Computed values

Task: estimate the HSEsol result for Ca3MgIn12 (P4/mmm) (remark: doubtful).
Answer: density of states within about 0.4 eV of the Fermi energy 0.420 states/eV per atom

Task: estimate the LDA result for the (110) surface of Ca2PtAu (P4/mmm) (12.4 Å film) (remark: doubtful: it includes the strain energy of another functional's geometry).
Answer: surface energy σ 0.9 J/m2

Q: What does r²SCAN give for the V_Sn^{×} defect (12-fold site) in Sr3In8Sn3 (C2/m) (28-atom cell, μ_i = μ_i(pure element)) (remark: doubtful: it includes the strain energy of another functional's geometry)?
A: The defect formation enthalpy ΔH_f is 0.2 eV.

Q: What does r²SCAN give for the V_Fe^{×} defect in FeGaAl (I4mm) (27-atom cell, μ_i = μ_i(pure element))?
A: The defect formation enthalpy ΔH_f is 1.1 eV.

Task: estimate the MACE-MPA-0 (machine-learned potential) result for a neutral Rh vacancy (13-fold site) in Rh3Al (P4/mbm) (32-atom cell, Al-rich).
Answer: defect formation enthalpy ΔH_f 1.0 eV

Q: What does r²SCAN give for Sc8GaB18 (C2/m) (close dopant pair)?
A: The shortest Ga···Ga pair distance d_min is 3.458 Å.

Q: What does r²SCAN give for TaAlCo3Cu (R3m) (remark: doubtful)?
A: The ΔH_mix relative to TaAlCo4 (F-43m) and TaAlCu4 (F-43m) is -77.57 meV atom⁻¹.

Task: estimate the r²SCAN+SOC result for V4W3 (I4/mmm).
Answer: calculated E_g 0.0 eV

Task: estimate the r²SCAN result for Fe6Co3Pt2Ni (P4mm) (remark: doubtful: it relaxed to a cell whose proportions differ from the given one's by over 8%).
Answer: second-order elastic constant C13 177.6 GPa, second-order elastic constant C33 240.7 GPa, second-order elastic constant C44 122.5 GPa, highest spin moment of any atom 3.364 Bohr magnetons and ν_VRH 0.324

Task: estimate the r²SCAN result for ScRh3B (Pm-3m).
Answer: density of states within about 0.4 eV of the Fermi energy 0.507 states/eV per atom

Task: estimate the r²SCAN result for the (11-20) face of MgYCuP2 (P3m1) (film thickness 12.0 Å).
Answer: conduction band minimum below the vacuum level 3.1 eV

Q: What does PET-MAD-S 1.6 (machine-learned potential) give for the (110) surface of V3SiC (Cmcm) (5.8 Å film)?
A: The surface energy σ is 3.0 J/m2.

Q: What does HSE give for the (001) face of TiNbSb (P4/nmm) (film thickness 17.6 Å)?
A: The calculated E_g is 0.0 eV.

Task: estimate the MACE-MPA-0 (machine-learned potential) result for the (001) face of MnFe2Pt8 (C2/m) (film thickness 11.8 Å).
Answer: surface energy σ 2.0 J/m2

Task: estimate the r²SCAN result for the (001) face of V2Pd3 (Cmcm) (film thickness 8.7 Å).
Answer: work function 4.7 eV

Task: estimate the r²SCAN result for ZrTi3B2 (Cm).
Answer: theoretical density 5.064 g/cc, nearest-neighbor distance averaged over all atoms 2.203 Å, a 11.63 Å, b-axis length 3.103 Å, lattice parameter c 4.757 Å and conventional unit-cell parameter β 101.7 °

Task: estimate the HSE result for a (11-20)-oriented slab of RbMgCrBr6 (t ≈ 10 Å, outermost Br atoms replaced with Cl).
Answer: magnetic moment 0.3 Bohr magnetons per atom

Q: What does r²SCAN give for a neutral Ag vacancy in SrAgGe3 (I4mm) (25-atom cell, from the pure elements)?
A: The defect formation enthalpy ΔH_f is 0.5 eV.

Q: What does r²SCAN give for the C_N defect (next to 4 Hf and 2 W) in HfW3N2 (P4mm) (1 of 8 replaced)?
A: The substitution energy is 1.8 eV.

Task: estimate the r²SCAN+rVV10 result for the As_Se defect (site 1 of 4) in ordered Sn0.375Ge0.625Se0.625Te0.375 (Cm) (1 of 10 replaced).
Answer: substitution energy 1.3 eV

Q: What does r²SCAN+SOC give for Mo substituting for Zr in Hf3ZrN2 (P-3m1) (1 in 6)?
A: The density of states within about 0.4 eV of the Fermi energy is 0.578 states/eV per atom.

Q: What does vdW-DF-cx give for NiAu4Cu2 (I4/mmm)?
A: The density of states within about 0.4 eV of the Fermi energy is 0.488 states/eV per atom.

Task: estimate the GGA-PBEsol result for the (10-10) face of Y2Rh3Si (P63/mmc) (film thickness 4.7 Å).
Answer: density of states within about 0.2 eV of the Fermi energy 0.904 states/eV per atom

Q: What does r²SCAN give for the (110) face of Ir4CoAl5 (P4/mmm) (film thickness 6.3 Å) (remark: doubtful)?
A: The surface energy σ is 2.3 J/m2.